First-principles data

## organosilicate glass (SiCOH) with CH3/Si = 2/3 (Si$_{27}$C$_{18}$O$_{45}$H$_{54}$ model), one Cl2 molecule, in the limiting constriction of one cell, whose centre lies 1.74 Å from the nearest atom of the undistorted network, shortest contact 2.47 Å for Cl···H
rev-vdW-DF2 on r²SCAN+rVV10 geometries results
remark: not checked against measurements; the glass is a bond-switching model; for the intact gas, which may also react with the glass; what the saddle joins is unconfirmed; a lower path may be missing; the top is approximate, as no saddle converged
activation energy of permeability (peak of the lowest-barrier path across the glass, gas-phase reference): 0.42 eV
activation energy for diffusion, from the most stable site to the top of the easiest path through the glass: 0.84 eV

## organosilicate glass (SiCOH) with CH2 as a quarter of its bridges (modelled as Si32C16O48H32), one triplet O2 molecule, at one cell's bottleneck, in a ring of 8 Si, 2 C and 6 O atoms, centred 1.67 Å from the nearest atom of the undisturbed glass, closest contact O to H 2.32 Å
r²SCAN on r²SCAN+rVV10 geometries results
remark: not checked against measurements; the glass is a bond-switching model; the search can miss sites where the gas takes an electron or reacts
activation energy of permeability (peak of the lowest-barrier path across the glass, gas-phase reference): 0.60 eV
activation energy for diffusion, from the most stable site to the top of the easiest path through the glass: 0.69 eV

## hydrogenated amorphous silicon carbonitride (SiCN:H) with 21% H (modelled as Si46N32C26H28), one H2 molecule, at one cell's bottleneck, in a ring of 9 Si, 4 C and 5 N atoms, centred 1.55 Å from the nearest atom of the undisturbed glass, closest contact H to H 1.71 Å
r²SCAN on r²SCAN+rVV10 geometries results
remark: not checked against measurements; the glass is a bond-switching model; for the intact gas, which may also react with the glass
activation energy of permeability (peak of the lowest-barrier path across the glass, gas-phase reference): 0.95 eV
activation energy for diffusion, from the most stable site to the top of the easiest path through the glass: 0.97 eV

## amorphous SiO$_{2}$ (low density), one H2 molecule, diffusion bottleneck of a single cell, in an Si10O10 ring, centered 2.84 Å from the closest atom of the guest-free glass, closest contact d(H–O) = 2.56 Å
PBE0-D3(BJ) on r²SCAN+rVV10 geometries results
remark: not checked against measurements; the glass is a bond-switching model; the top is approximate, as no saddle converged
activation energy of permeability (peak of the lowest-barrier path across the glass, gas-phase reference): -0.09 eV
activation energy for diffusion, from the most stable site to the top of the easiest path through the glass: 0.02 eV

## hydrogenated amorphous silicon, with 10% H (modelled as H12Si108), one HCl molecule, at one cell's bottleneck, in a ring of 16 Si atoms, centred 1.29 Å from the nearest atom of the undisturbed glass, closest contact H to H 1.34 Å
rev-vdW-DF2 on r²SCAN+rVV10 geometries results
remark: not checked against measurements; a learned potential made the glass; for the intact gas, which may also react with the glass
activation energy of permeability (peak of the lowest-barrier path across the glass, gas-phase reference): 1.76 eV
activation energy for diffusion, from the most stable site to the top of the easiest path through the glass: 1.76 eV

## amorphous carbon hydrogenated to 36 at.% H (model composition C$_{96}$H$_{54}$), one Ar atom, one simulation cell's bottleneck, ring of 21 C atoms, centered 1.32 Å from the closest atom of the pristine glass, closest contact Ar···H = 2.17 Å
PBE0-D3(BJ) on r²SCAN+rVV10 geometries results
remark: not checked against measurements; the glass is a bond-switching model
activation energy of permeability (peak of the lowest-barrier path across the glass, gas-phase reference): 1.70 eV
activation energy for diffusion, from the most stable site to the top of the easiest path through the glass: 1.97 eV

## Si$_{22}$C$_{22}$O$_{33}$H$_{66}$ model of organosilicate glass (SiCOH) with a methyl-to-silicon ratio of 1, one HCl molecule, in the limiting constriction of one cell, whose centre lies 1.96 Å from the nearest atom of the undistorted network, shortest contact 1.68 Å for H···O
PBE0-D3(BJ) on r²SCAN+rVV10 geometries results
remark: not checked against measurements; the glass is a bond-switching model; one of the path's saddles is unconfirmed, so the barrier may be too low; a lower path may be missing
activation energy of permeability (peak of the lowest-barrier path across the glass, gas-phase reference): 0.04 eV
activation energy for diffusion, from the most stable site to the top of the easiest path through the glass: 0.47 eV

## non-crystalline SiOCN with 11 atom % H (represented by Si$_{40}$O$_{40}$N$_{18}$C$_{10}$H$_{14}$), one triplet O2 molecule
rev-vdW-DF2 on r²SCAN+rVV10 geometries results
remark: not checked against measurements; the glass is a bond-switching model; the search can miss sites where the gas takes an electron or reacts; in some cells the barrier is only a lower bound for its path
median permeation activation energy E$_{P}$ (5 cells, maximum along the most favorable pathway through the glass, measured from the free gas): 0.57 eV
median diffusion barrier over 5 cells (highest point on the lowest-barrier path through the glass, relative to the lowest-energy site): 0.87 eV

## Al$_{2}$O$_{3}$ in the amorphous state, one H2 molecule, at the bottleneck of one cell, in a ring of 4 Al and 4 O atoms, centered 1.73 Å from the nearest atom of the unperturbed glass, shortest contact H–Al 1.83 Å
r²SCAN on r²SCAN+rVV10 geometries results
remark: not checked against measurements; a learned potential made the glass
activation energy of permeability (peak of the lowest-barrier path across the glass, gas-phase reference): 2.38 eV
activation energy for diffusion, from the most stable site to the top of the easiest path through the glass: 2.18 eV

## non-crystalline SiBCN with 8 atom % H (represented by Si$_{28}$B$_{24}$N$_{54}$C$_{8}$H$_{10}$), one H2 molecule, at the bottleneck of one cell, ring of 4 Si, 5 B and 9 N atoms, centered 1.78 Å from the nearest atom of the unperturbed glass, shortest contact H–H 1.84 Å
r²SCAN+rVV10 results
remark: not checked against measurements; the glass is a bond-switching model; for the intact gas, which may also react with the glass
activation energy of permeability (peak of the lowest-barrier path across the glass, gas-phase reference): 0.09 eV
activation energy for diffusion, from the most stable site to the top of the easiest path through the glass: 0.27 eV
zero-point vibrational energy correction to the permeation barrier height: 0.09 eV

## Ga$_{2}$O$_{3}$ in the amorphous state, one He atom, diffusion bottleneck of a single cell, in an Ga5O5 ring, centered 1.43 Å from the closest atom of the guest-free glass, closest contact d(He–O) = 2.12 Å
r²SCAN+rVV10 results
remark: not checked against measurements; a learned potential made the glass; bonds of the glass change
activation energy of permeability (peak of the lowest-barrier path across the glass, gas-phase reference): 1.56 eV
activation energy for diffusion, from the most stable site to the top of the easiest path through the glass: 1.56 eV
zero-point vibrational energy correction to the permeation barrier height: 0.07 eV

## amorphous SiO2 with one OH group to six Si (modelled as Si36O75H6), one Ar atom
r²SCAN on r²SCAN+rVV10 geometries results
remark: not checked against measurements; the glass is a bond-switching model
median permeation activation energy E$_{P}$ (5 cells, maximum along the most favorable pathway through the glass, measured from the free gas): 1.15 eV
median diffusion barrier over 5 cells (highest point on the lowest-barrier path through the glass, relative to the lowest-energy site): 1.21 eV

## FSG dielectric (SiOF) with [F] = 7 at.% (Si$_{36}$F$_{8}$O$_{68}$), one N2 molecule, diffusion bottleneck of a single cell, in an Si7O7 ring, centered 2.2 Å from the closest atom of the guest-free glass, closest contact d(N–O) = 2.55 Å
r²SCAN on r²SCAN+rVV10 geometries results
remark: not checked against measurements; the glass is a bond-switching model
activation energy of permeability (peak of the lowest-barrier path across the glass, gas-phase reference): 0.92 eV
activation energy for diffusion, from the most stable site to the top of the easiest path through the glass: 1.00 eV

## hydrogenated a-SiCN containing 39 atom % H (Si$_{36}$N$_{22}$C$_{28}$H$_{54}$ supercell), one H2 molecule, bottleneck of one cell, d(center–nearest atom) = 1.96 Å in the unperturbed host, guest–host d$_{min}$ = 1.84 Å for H···H
PBE0-D3(BJ) on r²SCAN+rVV10 geometries results
remark: not checked against measurements; the glass is a bond-switching model
activation energy of permeability (peak of the lowest-barrier path across the glass, gas-phase reference): 0.07 eV
activation energy for diffusion, from the most stable site to the top of the easiest path through the glass: 0.22 eV

## hydrogen-free a-SiOC containing 9 at.% carbon (Si$_{42}$C$_{10}$O$_{64}$ cell), one HCl molecule, at the bottleneck of one simulation cell, within a ring of 10 Si, 1 C and 9 O, centered 2.32 Å from the nearest atom of the unperturbed glass, shortest contact H···O 1.65 Å
rev-vdW-DF2 on r²SCAN+rVV10 geometries results
remark: not checked against measurements; the glass is a bond-switching model; for the intact gas, which may also react with the glass; the top is approximate, as no saddle converged
activation energy of permeability (peak of the lowest-barrier path across the glass, gas-phase reference): 0.69 eV
activation energy for diffusion, from the most stable site to the top of the easiest path through the glass: 1.17 eV

## Si$_{3}$N$_{4}$ in the amorphous state, one He atom, diffusion bottleneck of a single cell, in an Si5N5 ring, centered 1.91 Å from the closest atom of the guest-free glass, closest contact d(He–N) = 2.10 Å
rev-vdW-DF2 on r²SCAN+rVV10 geometries results
remark: not checked against measurements; a learned potential made the glass
activation energy of permeability (peak of the lowest-barrier path across the glass, gas-phase reference): 1.52 eV
activation energy for diffusion, from the most stable site to the top of the easiest path through the glass: 1.43 eV

## Si$_{4}$O$_{5}$N$_{2}$ in the amorphous state, one He atom, at the bottleneck of one simulation cell, within a ring of 8 Si, 3 N and 5 O, centered 1.98 Å from the nearest atom of the unperturbed glass, shortest contact He···O 2.21 Å
rev-vdW-DF2 on r²SCAN+rVV10 geometries results
remark: not checked against measurements; a learned potential made the glass
activation energy of permeability (peak of the lowest-barrier path across the glass, gas-phase reference): 0.51 eV
activation energy for diffusion, from the most stable site to the top of the easiest path through the glass: 0.54 eV

## BPSG dielectric containing three boron and two phosphorus atoms per 14 silicon atoms (represented by Si$_{28}$B$_{6}$P$_{4}$O$_{75}$), one Ne atom, at one cell's bottleneck, in a ring of 5 Si, 3 B, 1 P and 9 O atoms, centred 1.92 Å from the nearest atom of the undisturbed glass, closest contact Ne to B 2.30 Å
rev-vdW-DF2 on r²SCAN+rVV10 geometries results
remark: not checked against measurements; the glass is a bond-switching model; the top is approximate, as no saddle converged
activation energy of permeability (peak of the lowest-barrier path across the glass, gas-phase reference): 0.71 eV
activation energy for diffusion, from the most stable site to the top of the easiest path through the glass: 0.83 eV

## amorphous Al2SiO5, one N2 molecule, at one cell's bottleneck, in a ring of 2 Al, 3 Si and 5 O atoms, centred 1.59 Å from the nearest atom of the undisturbed glass, closest contact N to Al 2.05 Å
rev-vdW-DF2 on r²SCAN+rVV10 geometries results
remark: not checked against measurements; a learned potential made the glass
activation energy of permeability (peak of the lowest-barrier path across the glass, gas-phase reference): 3.41 eV
activation energy for diffusion, from the most stable site to the top of the easiest path through the glass: 2.60 eV

## methyl-terminated OSG (SiCOH) with Me/Si ≈ 0.33 (Si$_{30}$C$_{10}$O$_{55}$H$_{30}$ cell), one Kr atom, bottleneck in one glass cell, ring composition 12 Si + 12 O, center-to-nearest-atom distance 1.58 Å in the unperturbed host, shortest contact r(Kr···H) = 2.65 Å
r²SCAN+rVV10 results
remark: not checked against measurements; the glass is a bond-switching model
activation energy of permeability (peak of the lowest-barrier path across the glass, gas-phase reference): 0.63 eV
activation energy for diffusion, from the most stable site to the top of the easiest path through the glass: 0.94 eV
zero-point vibrational energy correction to the permeation barrier height: 0.01 eV

## phosphosilicate glass (PSG) with P:Si = 1:8 (Si$_{32}$P$_{4}$O$_{74}$ model), one H2 molecule
r²SCAN+rVV10 results
remark: not checked against measurements; the glass is a bond-switching model
median permeation activation energy E$_{P}$ (5 cells, maximum along the most favorable pathway through the glass, measured from the free gas): 0.35 eV
E$_{top}$ − E$_{gas}$ for permeation, ZPE included (highest point of the easiest path through the glass above the free-gas level, 5-cell median): 0.48 eV
median diffusion barrier over 5 cells (highest point on the lowest-barrier path through the glass, relative to the lowest-energy site): 0.48 eV
activation energy for diffusion with ZPE correction (peak of the most favourable route through the glass, measured from the lowest-energy site, median across 5 cells): 0.54 eV

## Si$_{2}$N$_{2}$O in the amorphous state, one triplet O2 molecule
PBE0-D3(BJ) on r²SCAN+rVV10 geometries results
remark: not checked against measurements; a learned potential made the glass; the search can miss sites where the gas takes an electron or reacts; for the intact gas, which may also react with the glass; in some cells the gas is partly an ion, which semilocal DFT favours, or the gas reacts beyond the saddle, or another electronic state may be lower, or some of the gas's spin passes to the glass
median permeation activation energy E$_{P}$ (5 cells, maximum along the most favorable pathway through the glass, measured from the free gas): 3.73 eV
median diffusion barrier over 5 cells (highest point on the lowest-barrier path through the glass, relative to the lowest-energy site): 3.23 eV